Simulation summary

compound  symmetry  system  theory  result  experimental value
BeS2  Cccm, orthorhombic  Lu_Be, under +4.5% of biaxial strain in the (001) plane, 12.5% Lu  GGA-PBEsol  lattice parameter a 5.630 Å; cell parameter along the b axis 7.823 Å; unit-cell parameter c 6.136 Å; mean distance between the dopant and its 4 nearest neighbours 2.541 Å; ΔV_atom/V_atom 3.554 %  -
Sn3SSe5  P3m1  -  PBE+D3(BJ)  lattice parameter a 3.811 Å; unit-cell parameter c 18.12 Å  -
InAlN2  P3m1, trigonal  -  GGA-PBE  lattice parameter a 3.347 Å; unit-cell parameter c 16.41 Å; crystal density 5.314 g/cc; mean nearest-neighbor separation 1.992 Å; average distance d_avg from In to the 4 nearest atoms 2.131 Å  -
2H-AlP  -  -  GGA-PBEsol  lattice parameter a 3.866 Å; unit-cell parameter c 6.347 Å  -
rutile ZnF2  P4_2/mnm, tetragonal  -  GGA-PBEsol  lattice parameter a 4.718 Å; unit-cell parameter c 3.129 Å; crystal density 4.928 g/cc; mean nearest-neighbor separation 2.027 Å; shortest interatomic distance 2.027 Å  a = 4.7, c = 3.13 Å (rutile), density 4.96 g/cm³ (rutile, X-ray)
HgZn3Te4  P3m1, trigonal  -  GGA-PBE  lattice parameter a 4.428 Å; unit-cell parameter c 14.62 Å  -
CuPt-ordered InAlP2  -  -  GGA-PBEsol  lattice parameter a 4.009 Å; unit-cell parameter c 19.65 Å; crystal density 3.711 g/cc; mean nearest-neighbor separation 2.408 Å; shortest interatomic distance 2.356 Å  -
YSc5N6  Pmmm, orthorhombic  Pb_Sc (site 2 of 3), 1 in 10  r²SCAN  lattice parameter a 3.259 Å; cell parameter along the b axis 4.628 Å; unit-cell parameter c 9.780 Å; mean distance between the dopant and its 6 nearest neighbours 2.365 Å; ΔV_atom/V_atom 2.256 %  -